First-principles data

Ag2SeO4 (silver selenate) [Fddd, No. 70], (001) surface, 9.4 Å thick film by GGA-PBEsol -> E_surf 0.35 J/m2
Fe3Pt2Ni5 [P4/mmm] by GGA-PBEsol (remark: without LO-TO splitting) -> ω_max(Γ) 288 cm^-1
CrVP2O8F2 [P-1, No. 2], neutral fluorine vacancy, 28-atom simulation cell by HSE -> computed width of the largest electronic gap close to E_F 1.989 eV, computed energy of the lowest unoccupied state relative to the highest occupied state 1.989 eV, net spin magnetisation per cell 7 μB, maximum atom-resolved spin moment 2.565 μB
ZrNbAlC (zirconium niobium aluminum carbide) [P-3m1, No. 164], substitutional tin impurity at the aluminum site, 1 of 8 replaced by HSE -> substitution energy E_sub -0.36 eV
YNi2Zn4, (100) film, about 10 Å thick (on the ordered crystal's own axes), with Ag for the outermost Zn by HISS -> computed band-gap energy 0.00 eV
Al2B2P3As [P3m1, No. 156], (11-20) surface, 8.8 Å thick film by HSE -> computed band-gap energy 1.55 eV
Ge5Si7C4 [P1] by HSE -> DOS near E_F (about ±0.4 eV) 0.058 states/eV per atom
Mn-Co-In compound MnCo4In [F-43m, No. 216], neutral antisite cobalt on the manganese sublattice, 24-atom simulation cell by r²SCAN -> DOS near E_F (about ±0.4 eV) 0.886 states/eV per atom, DOS spin polarization near E_F -62.54 %, net spin magnetisation per cell 41.76 μB, maximum atom-resolved spin moment 3.843 μB
TaNb2WC4 (tantalum niobium tungsten carbide) [R3m, No. 160], (11-20) surface, 7.8 Å thick film by HSEsol -> computed band-gap energy 0.00 eV
ZrPdAl5 [P4/mmm], Zn substituting for Al (11-fold site), 1 in 20 by r²SCAN -> lattice parameter along the a axis 4.216 Å, unit cell dimension c 6.728 Å, ⟨d⟩ from the doped site to its 11 NNs 2.837 Å, relative change in mean atomic volume -0.260 %
CdZnS2 (cadmium zinc sulfide) [I-42d, No. 122] by HSE -> computed band-gap energy 2.50 eV
wurtzite zinc sulfide, substitutional palladium impurity at the zinc site, 1 of 18 replaced by EV93 -> net spin magnetisation per cell 1.996 μB, maximum atom-resolved spin moment 0.943 μB
TiSiO4 (titanium orthosilicate) [F-43m, No. 216] by HSE -> computed width of the largest electronic gap close to E_F 5.825 eV, computed energy of the lowest unoccupied state relative to the highest occupied state 5.825 eV
Hf-Mn-Ga compound Hf5Mn4Ga [P4/mmm, No. 123], (110) surface, 8.9 Å thick film by HISS -> DOS near E_F (about ±0.2 eV) 0.442 states/eV per atom, DOS spin polarization near E_F -24.59 %, maximum atom-resolved spin moment 4.152 μB
Fe2CoPtB2 (iron cobalt platinum boride) [Fmm2, No. 42], (110) surface, 5.5 Å thick film by GGA-PBEsol -> E_surf 2.49 J/m2
Tl2HgBr4 [C2/m], (001) surface, 22.2 Å film by r²SCAN -> EA 3.69 eV